We ran HISS on Si replacing Al in theta-alumina (space group C2/m) (aluminum site having 4 oxygen neighbours, mean distance 1.77 Å, excess of spin-up over spin-down worth 0 μB at charge +1 and 1 μB at charge 0) (remark: one charge is never the lowest (negative U); such barriers missed their lab check, and real ones can be far lower) and found that its classical activation energy for hole capture at charge 0, from the CC diagram is 2.17 eV.

When an O atom (neighbours Ga at 1.90 Å (which has 4 O), Ga at 1.93 Å (4 O), Ga at 1.98 Å (4 O); 3.88 Å from the defect) at an O vacancy (charge +2; the missing O was bonded to 3 Ga; nearest metals Ga at 2.0 Å, Ga at 2.1 Å, Ga at 2.5 Å, In at 3.0 Å and Ga at 3.3 Å) in amorphous In-Ga oxide (In:Ga = 1:5) is calculated with r2SCAN with a full core hole (remark: such values missed their lab check; a learned potential made the glass), the O K-edge XAS onset shift vs. the same atom in the defect-free structure is 0.14 eV and the O K-edge absorption centroid shift relative to the same atom without the defect is -0.17 eV.

We ran r2SCAN+rVV10 on the reaction O-H* + Mn(iPr-amd)2 → O-Mn(iPr-amd)* + HiPr-amd (first ligand exchange; iPr-amd = N,N'-diisopropylacetamidinato) on α-cristobalite SiO₂(101) terminated by 4.9 non-geminal single silanol groups per nm² (surface supercell of 1.63 nm²) and found that its TS distance between the H and N atoms that become bonded is 1.34 Å, its TS distance between the Mn and O atoms that become bonded is 2.42 Å, its d(O–H) at the TS (bond cleaved) is 1.15 Å, its TS bond length of the shorter of the two Mn–N bonds that are cleaved is 2.11 Å, its TS bond length of the longer of the two Mn–N bonds that are cleaved is 2.37 Å and its lower bound on the imaginary vibrational wavenumber of the transition state is 465 1/cm.

When Ti_Al substitutional defect at the coincidence-site interface of Al₃Sc(111) and N-terminated WC-structured TaN(0001) (1 solute per 0.87 nm², 1:4 surface unit cell match, twist angle 0°, TaN strain -1.6% and -1.6%) is calculated with r2SCAN (remark: not checked against measurements; an idealized interface, with no sites tried inside the TaN; a lower, rearranged form isn't counted; may not be fully relaxed; the conductor would break within itself first; the fracture surfaces are metastable), the free-surface segregation energy from a substitutional site in bulk Al₃Sc (negative if bound), solute on the Al₃Sc fracture surface is 0.02 eV.

When Si₂H₆ adsorbed on Si-terminated TaSi₂(101̄2) precovered with 7.9 Br per nm² (A = 1.53 nm²) is calculated with rev-vdW-DF2 (remark: this method missed its lab check on clean surfaces; the surface itself rearranges; it may split as it lands; the layer has a lower arrangement that the search missed; may include a further rebuilding of the surface), the E_ads (negative if bound) is -0.30 eV.

We ran HISS on a pair made of W replacing Hf and an O-site vacancy in m-hafnium oxide (O site of CN 3 (mean O–Hf 2.08 Å), net spin 2 μB at charge +2, 1 μB at charge +1, metastable at charges +2 and +1) (remark: from an extrapolated curve; such barriers missed their lab check, and real ones can be far lower) and found that its electron capture barrier Eb (classical, CCD, initial charge state q = +2) is 0.48 eV.

When an O atom (bonded to 1 H at 0.98 Å and 2 Al at 1.78 to 1.87 Å; bonded to the added H; 2.4 Å into the amorphous Al2O3 from the interface) at an O vacancy with added 2 H (charge +4; 1.1 Å into the amorphous Al2O3 from the interface) in a stack of amorphous Al2O3 on amorphous InGa3Zn2O8 is calculated with HSE06 ΔSCF (remark: atoms' shifts narrowly missed their lab check; one small model of the interface; includes a wider rearrangement of the stack; an unsure alignment; atoms move off their sites; the passivant doesn't stay bonded at the defect), the oxygen 1s binding energy minus its average over the interior of the amorphous Al₂O₃ lacking the defect is 3.47 eV.

We ran ωB97M-V/SMD//B3LYP-D4 on the first intermediate in the aqueous cleavage of the Si-Ge bond of Si(OH)-Ge at a corner of a ten-atom cage cut from silicon and capped with H, as on a (111) face, with Si elsewhere (a cluster model of SiGe) by HF (3 further explicit waters, etchant at 1 mol/L, associative path; at this point: adduct) and found that its Wiberg bond index (WBI) for the Si-Ge bond to the departing group is 0.65, its IAO atomic charge at the Si centre is 0.87 e, its intrinsic atomic orbital (IAO) charge of the departing germanium is -0.18 e and its Si-F WBO (newly formed bond) is 0.39.

When an O atom (bonded to 3 Ga at 1.83 to 2.02 Å) in amorphous mixed oxide of indium, gallium and zinc in the atomic proportions 1:4:1 (sample 8, generated by quenching, no defect introduced) is calculated with r2SCAN with semicore states (remark: such values missed their lab check; a learned potential made the glass), the nuclear quadrupole coupling constant C_Q of ¹⁷O is 4.97 MHz.

When Si on Hf's site next to W on Hf's site in HfZrO4 (space group Pc) (polar orthorhombic phase, Hf and Zr in alternate (001) planes, charge +1, spin 1/2, about C1 symmetry, nucleus: Zr with 7 O at 2.05 to 2.26 Å, 3.38 Å from the atom with the most spin) is calculated with HSE06 (remark: not checked against measurements), the quadrupole interaction constant eQV_zz/h for zirconium-91 is -21.0 MHz and the EFG asymmetry (Vxx − Vyy)/Vzz is 0.86.

When the ligand transfer F* + HBr → Br* + HF, which hands Br to a top Li atom (originally bonded to 5 F) on LiF(100) facet (cell area 1.18 nm²) is calculated with ωB97M-V//r2SCAN+rVV10 (remark: r2SCAN+rVV10 missed its lab check on barriers; a lower path may exist; the saddle may be that of another motion), the intrinsic barrier from the adsorbed state is 0.76 eV, the ETS − E_separated reactants is 0.55 eV and the reverse activation energy from the adsorbed products is 0.61 eV.

When S on C's site next to interstitial C in 4H-SiC (space group P63mc) (on the hexagonal site of C, net spin 0 μB at charge 0 and 1 μB at charge -1) is calculated with HSE06 (remark: it has rearranged away from the named sites), the E(0/−) - E_VBM is 3.04 eV and the E_CBM - E(0/−) is 0.10 eV.